Calculated properties

With DFT (r2SCAN), we obtain for tetragonal UIrSi3 (space group I4mm) an imaginary part of the interband dielectric function at 3 eV of 19 and an imaginary part of the interband dielectric function at 5 eV of 12. With r2SCAN+rVV10, we obtain for tetragonal Sr2IrN (space group P4/mmm) an imaginary part of the interband dielectric function at 3 eV of 3.8 and an imaginary part of the interband dielectric function at 5 eV of 2.6. With DFT (r2SCAN), we obtain for triclinic Ag2SnAsS4 (space group P1) an imaginary part of the interband dielectric function at 3 eV of 9.6 and an imaginary part of the interband dielectric function at 5 eV of 8.6. With DFT (r2SCAN), we obtain for orthorhombic Sc2ZrNi4Si4 (space group Immm) an imaginary part of the interband dielectric function at 3 eV of 14 and an imaginary part of the interband dielectric function at 5 eV of 11. Calculations on half-Heusler ErPtBi with DFT (r2SCAN) yield an imaginary part of the interband dielectric function at 0.5 eV of 13, an imaginary part of the interband dielectric function at 0.75 eV of 11, an imaginary part of the interband dielectric function at 1 eV of 10, an imaginary part of the interband dielectric function at 1.25 eV of 11, an imaginary part of the interband dielectric function at 1.5 eV of 11 and an imaginary part of the interband dielectric function at 2 eV of 19. Calculations on tetragonal Y5PtAg4 (space group P4/mmm) with DFT (r2SCAN) yield an imaginary part of the interband dielectric function at 0.5 eV of 63, an imaginary part of the interband dielectric function at 0.75 eV of 42, an imaginary part of the interband dielectric function at 1 eV of 19, an imaginary part of the interband dielectric function at 1.25 eV of 11, an imaginary part of the interband dielectric function at 1.5 eV of 6.3 and an imaginary part of the interband dielectric function at 2 eV of 5.5. Calculations on rhombohedral BaCaZn17 (space group R3m) with DFT (r2SCAN) yield an imaginary part of the interband dielectric function at 0.5 eV of 141, an imaginary part of the interband dielectric function at 0.75 eV of 77, an imaginary part of the interband dielectric function at 1 eV of 46, an imaginary part of the interband dielectric function at 1.25 eV of 36, an imaginary part of the interband dielectric function at 1.5 eV of 37 and an imaginary part of the interband dielectric function at 2 eV of 34. With DFT (r2SCAN), we obtain for monoclinic Sc4GaAsTe2 (space group P2/m) an imaginary part of the interband dielectric function at 3 eV of 11 and an imaginary part of the interband dielectric function at 5 eV of 8.5. Calculations on monoclinic NiPd2Pt (space group C2/m) with DFT (r2SCAN) yield an imaginary part of the interband dielectric function at 3 eV of 12 and an imaginary part of the interband dielectric function at 5 eV of 4.8. With DFT (r2SCAN), we obtain for orthorhombic Ca2CuGe3 (space group Pmm2) an imaginary part of the interband dielectric function at 0.5 eV of 17, an imaginary part of the interband dielectric function at 0.75 eV of 18, an imaginary part of the interband dielectric function at 1 eV of 13, an imaginary part of the interband dielectric function at 1.25 eV of 16, an imaginary part of the interband dielectric function at 1.5 eV of 9.1 and an imaginary part of the interband dielectric function at 2 eV of 17. Calculations on tetragonal CaLa4Ga5 (space group P4/mmm) with DFT (r2SCAN) yield an imaginary part of the interband dielectric function at 3 eV of 10 and an imaginary part of the interband dielectric function at 5 eV of 5.1. Calculations on orthorhombic Y4Ru3Pt (space group Pmmm) with DFT (r2SCAN) yield an imaginary part of the interband dielectric function at 0.5 eV of 39, an imaginary part of the interband dielectric function at 0.75 eV of 27, an imaginary part of the interband dielectric function at 1 eV of 25, an imaginary part of the interband dielectric function at 1.25 eV of 21, an imaginary part of the interband dielectric function at 1.5 eV of 17 and an imaginary part of the interband dielectric function at 2 eV of 12. With DFT (r2SCAN), we obtain for monoclinic Y6C2O2N (space group C2/m) an imaginary part of the interband dielectric function at 3 eV of 4.7 and an imaginary part of the interband dielectric function at 5 eV of 4.3. With DFT (r2SCAN), we obtain for Ca8IrIn2 (space group C2/m) an imaginary part of the interband dielectric function at 0.5 eV of 37, an imaginary part of the interband dielectric function at 0.75 eV of 30, an imaginary part of the interband dielectric function at 1 eV of 26, an imaginary part of the interband dielectric function at 1.25 eV of 21, an imaginary part of the interband dielectric function at 1.5 eV of 21 and an imaginary part of the interband dielectric function at 2 eV of 14. With DFT (r2SCAN), we obtain for SrPdCuZn2 (space group Imm2) an imaginary part of the interband dielectric function at 0.5 eV of 48, an imaginary part of the interband dielectric function at 0.75 eV of 46, an imaginary part of the interband dielectric function at 1 eV of 31, an imaginary part of the interband dielectric function at 1.25 eV of 34, an imaginary part of the interband dielectric function at 1.5 eV of 19 and an imaginary part of the interband dielectric function at 2 eV of 11. With DFT (r2SCAN), we obtain for hexagonal TiTaAlC (space group P-6m2) an imaginary part of the interband dielectric function at 3 eV of 16 and an imaginary part of the interband dielectric function at 5 eV of 14.